- BeZnSeTe in Pmm2: DD-r²SCANH+SOC theoretical smallest direct gap 2.562 eV
- CuPdSn6 in R-3, on the lattice of CuAuSn6: optB88-vdW density of states within about 0.2 eV of the Fermi level 0.475 states/eV per atom
- TiCo$_{4}$Al$_{3}$ in I4/mmm, 6 GPa: r²SCAN density of states within about 0.2 eV of the Fermi level 0.468 states/eV per atom, spin polarisation near the Fermi level 70.44 %, largest spin moment on one atom 0.496 μB
- GaSeO in P1: PBEsol (remark: without LO-TO splitting) highest zone-center phonon frequency 609 cm⁻¹